DFT results

formula; space group; system; method; remark; result
β-Si3N4(0001) with 6.0 NH2 and 6.0 NH per nm²; -; "N atom (in Cl5H5HfN3Si2; bonded to 2 H, Si and Hf; donating an H bond to Cl) of the adsorbed product of the step Hf-N-H* + Si2Cl6 → Hf-N-Si(SiCl3)Cl2* + HCl (earlier: HfCl4 binds at N-H and loses Cl as HCl, then NH3 replaces the grafted group's Cl with NH2, releasing HCl (three times); SiCl3 = trichlorosilyl), coverage 0.67 per nm²"; PBEsol ΔSCF on r2SCAN+rVV10 geometries; "not checked against measurements; the product may have lower forms"; N 1s binding energy shift relative to N bonded to 3 H in gas-phase NH3 -3.46 eV
slab of GaN with Si3N4-covered polar faces; -; "N atom (bonded to 3 Si at 1.75 to 1.95 Å; 2.4 Å from the defect's centre; 3.6 Å into the amorphous Si3N4 from the interface at the N face (000-1) of GaN) at interstitial H (charge +1; 1.9 Å into the amorphous Si3N4 from the interface at the N face (000-1) of GaN) in a stack"; HSE06 ΔSCF; "atoms' shifts narrowly missed their lab check; one small model of the interface; includes this model's interface dipole"; N 1s binding energy shift referenced to the average in the interior of defect-free GaN 1.31 eV
2H-AlN; -; Sc–Sc defect pair (Sc_Al–Sc_Al), charge 0, atom: N with 4 Al at 1.91 to 1.94 Å and 1 Sc at 2.88 Å, 2.9 Å from the defect; r2SCAN ΔSCF; such values missed their lab check; "EB(N 1s) − EB(N 1s, perfect crystal) 0.29 eV; initial-state term of ΔEB(N 1s) (defective minus perfect crystal) 0.42 eV; core-hole screening component of the nitrogen 1s XPS chemical shift vs. the defect-free crystal -0.13 eV"
SiO2 on (1-100)-oriented GaN; -; "N atom (bonded to 1 Si at 1.76 Å and 3 Ga at 1.93 to 2.00 Å; 2.0 Å from the defect's centre; 0.9 Å into the GaN from the interface) at a Ga dangling bond (backed by three N) (charge 0; spin moment 1 μB; 0.7 Å into the GaN from the interface) in a stack"; r2SCAN ΔSCF on HSE06 geometries; "atoms' shifts narrowly missed their lab check; one small model of the interface; the mean of any spin-split line"; N 1s binding energy shift referenced to the average in the interior of defect-free GaN -0.05 eV
aminated monoclinic HfO2(001) slab with 3.8 NH2 and 3.8 OH per nm², both in bridge sites; -; "N atom (in C8H25N4Sn; bonded to 2 C and Sn; one of 2 alike) of reacted Sn(NMe2)4 (turned into C8H25N4Sn (with H from the slab, on Hf and N)), coverage 0.95 × 10¹⁴ cm⁻²"; r2SCAN ΔSCF on r2SCAN+rVV10 geometries; "not checked against measurements; the surface is metastable, as it has a lower form; other products may be lower"; "N 1s binding energy shift with respect to N bound to 2 C and one Sn in gas-phase TDMASn -1.32 eV; N 1s core-electron binding-energy shift excluding final-state relaxation, relative to N coordinated by 2 C and Sn in gas-phase Sn(NMe₂)₄ -0.55 eV; final-state effect in the N 1s core-level binding energy shift with respect to N coordinated to 2 C and Sn in gas-phase TDMASn -0.77 eV"
Ru(0001) fully covered with fcc-site H; -; "N atom (in C10H31N5Ta, which has no bond to the surface; bonded to 2 C and Ta; N-C 1.44 to 1.45 Å, N-Ta 2.02 Å) of reacted Ta(NMe2)5 (turned into C10H31N5Ta (with H from the slab, with no bond to the surface)), coverage 0.99 × 10¹⁴ cm⁻²"; PBEsol ΔSCF on r2SCAN+rVV10 geometries; "not checked against measurements; other products may be lower; the hole is probably overscreened in this small cell; a charge-transfer final state, so the main line may lie higher"; core-level N 1s binding-energy shift (relative to N bonded to 2 C and Ta in gaseous Ta(NMe2)5, a mean over 5 such atoms, after adding the adsorbate-free surface's work function) 1.50 eV
bare Mo(110) surface; -; "N atom (bonded to 2 C and Ta, and to Mo of the surface; one of 2 alike) of intact adsorbed Ta(NtBu)(NEt2)3, coverage 0.65 × 10¹⁴ cm⁻²"; r2SCAN ΔSCF on r2SCAN+rVV10 geometries; not checked against measurements; "core-level N 1s binding-energy shift (relative to N bonded to 2 C and Ta in gaseous Ta(NtBu)(NEt2)3, after adding the adsorbate-free surface's work function) 0.02 eV; initial-state part of the N 1s shift (relative to N bonded to 2 C and Ta in gaseous Ta(NtBu)(NEt2)3, after adding the adsorbate-free surface's work function) 2.08 eV; final-state (screening) part of the N 1s shift (relative to N bonded to 2 C and Ta in gaseous Ta(NtBu)(NEt2)3, after adding the adsorbate-free surface's work function) -2.06 eV"
NH2/H-terminated GaN(10-10) (one NH2 on each top-layer Ga, one H on each top-layer N); -; "N atom (in H3N2; bonded to 2 H and N; accepting an H bond from N, donating an H bond to N) of the adsorbed product of the step NH2* + N2H4 → NHNH2* + NH3, coverage 1.01 × 10¹⁴ cm⁻²"; r2SCAN ΔSCF on r2SCAN+rVV10 geometries; "not checked against measurements; the product may have lower forms"; "N 1s BE shift (reference: N attached to N and 2 H in N2H4 vapor) -2.13 eV; initial-state contribution to the N 1s core-level shift relative to N bonded to 2 H and N in gas-phase N2H4 -0.02 eV; ΔBE_final-state(N 1s) vs. N bonded to 2 H and N in N2H4(g) -2.11 eV"
bare Pnma-NiSi(010) (shortest cell edge along b); -; "N atom (in C6H18N3Sn; bonded to 2 C and Sn) of reacted Sn(NMe2)4 (split into C6H18N3Sn (on Ni and Si) and C2H6N (on Si)), coverage 0.44 × 10¹⁴ cm⁻²"; RPBE ΔSCF on r2SCAN+rVV10 geometries; "not checked against measurements; the thin slab distorts; the surface is metastable, as it has a lower form; other products may be lower; a charge-transfer final state, so the main line may lie higher"; work-function-corrected N 1s binding energy shift (adsorbate-free surface Φ added) from N bonded to 2 C and Sn in tetrakis(dimethylamido)tin(IV) vapour -0.79 eV
amorphous Al2O3 with 7.2 OH per nm²; -; "N atom (in C8H25N4Zr; bonded to H, 2 C and Zr) of reacted Zr(NMe2)4 (turned into C8H25N4Zr (with H from the slab, on O)), coverage 0.45 per nm²"; PBEsol ΔSCF on r2SCAN+rVV10 geometries; "not checked against measurements; one small patch, and a learned potential made the glass; the surface is metastable, as it has a lower form; other products may be lower"; binding-energy shift of the N 1s photoelectron peak relative to the N site bonded to 2 C and Zr in the gas-phase TDMAZ precursor 1.42 eV
α-cristobalite SiO2(101) surface with 4.9 single silanol groups per nm²; -; "N atom (in C8H12HfNO2; bonded to 2 C and Hf) of the adsorbed product of the step O-Hf(C5H5)(NMe2)2* + HCOOH → O-Hf(C5H5)(NMe2)(O2CH)* + HNMe2 (earlier: HfCp(NMe2)3 binds at O-H and loses NMe2 as HNMe2), coverage 0.61 × 10¹⁴ cm⁻²"; HSE06 ΔSCF on r2SCAN+rVV10 geometries; "not checked against measurements; the product may have lower forms"; N 1s binding-energy shift relative to gas-phase HfCp(NMe2)3 (N bonded to 2 C and Hf), averaged over 3 atoms of this kind 0.31 eV
zincblende GaAs; -; Te–N defect pair (Te_As–N_As), charge +1, atom: N with 4 Ga at 2.03 to 2.08 Å, part of the defect; HSE06 ΔSCF on r2SCAN geometries; "such values missed their lab check; one k-point can split like atoms by about 0.3 eV"; N 1s core-level shift with respect to N_As in the 0 charge state 0.29 eV
0.25 ML O(fcc)/Ir(111)-(2×2); -; "N atom (bonded to 2 C and Zr; N-C 1.37 to 1.45 Å, N-Zr 2.15 Å; one of 2 alike) of intact adsorbed ZrCp(NMe2)3, coverage 0.98 × 10¹⁴ cm⁻²"; RPBE ΔSCF on r2SCAN+rVV10 geometries; not checked against measurements; core-level N 1s binding-energy shift (relative to N bonded to 2 C and Zr in gaseous ZrCp(NMe2)3, a mean over 3 such atoms, after adding the adsorbate-free surface's work function) 0.15 eV
h-BN; P63/mmc; Be on B's site next to C on B's site, at the measured lattice, charge 0, atom: N with 1 C at 1.33 Å, 1 B at 1.46 Å and 1 Be at 1.59 Å, 1.3 Å from the defect; r2SCAN ΔSCF; such values missed their lab check; "EB(N 1s) − EB(N 1s, perfect crystal) 0.40 eV; initial-state term of ΔEB(N 1s) (defective minus perfect crystal) 0.48 eV; core-hole screening component of the nitrogen 1s XPS chemical shift vs. the defect-free crystal -0.08 eV"
bare Ge(100), with buckled dimers (p(2×2)); -; "N atom (bonded to 2 C and Zr, and to Ge of the surface; one of 2 alike) of intact adsorbed Zr(NMe2)4, coverage 0.78 per nm²"; HSE06 ΔSCF on r2SCAN+rVV10 geometries; not checked against measurements; binding-energy shift of the N 1s photoelectron peak relative to the N site bonded to 2 C and Zr in the gas-phase TDMAZ precursor 0.83 eV
slab of Al0.25Ga0.75N with Si3N4-covered polar faces; -; "N atom (bonded to 1 Al at 1.82 Å and 2 Ga at 1.85 to 1.87 Å; 3.6 Å from the defect's centre; 0.9 Å into the Al0.25Ga0.75N from the interface at the N face (000-1) of Al0.25Ga0.75N) at an N vacancy (charge +1; 2.3 Å into the amorphous Si3N4 from the interface at the N face (000-1) of Al0.25Ga0.75N) in a stack"; HSE06 ΔSCF; "atoms' shifts narrowly missed their lab check; one small model of the interface; includes a wider rearrangement of the stack; a bond of the stack has broken; a lower structure may be missing"; N 1s binding energy shift referenced to the average in the interior of defect-free Al0.25Ga0.75N -1.36 eV
bare W(110) surface; -; N atom (bonded to 2 N, and to W of the surface) of intact adsorbed benzotriazole, coverage 0.88 × 10¹⁴ cm⁻²; RPBE ΔSCF on r2SCAN+rVV10 geometries; not checked against measurements; core-level N 1s binding-energy shift (relative to N bonded to 2 N in gaseous benzotriazole, after adding the adsorbate-free surface's work function) -2.18 eV
Si4O5N2 on Si(001); -; "added N atom (bonded to 1 H at 1.02 Å and 2 Si at 1.69 to 1.74 Å; 0.2 Å into the amorphous Si4O5N2 from the interface) at an O vacancy with added NH (charge 0; 0.2 Å into the amorphous Si4O5N2 from the interface) in a stack"; HSE06 ΔSCF; "atoms' shifts narrowly missed their lab check; one small model of the interface"; N 1s chemical shift from the average binding energy in the bulk-like region of the amorphous Si4O5N2 in the absence of the defect -0.60 eV
bare Cu(100) surface; -; N atom (bonded to 3 H, and to Cu of the surface) of intact adsorbed NH3, coverage 0.99 × 10¹⁴ cm⁻²; RPBE ΔSCF on r2SCAN+rVV10 geometries; not checked against measurements; EB(N 1s) + Φ(adsorbate-free surface) − EB(N 1s of N bonded to 3 H in gas-phase NH3) -0.99 eV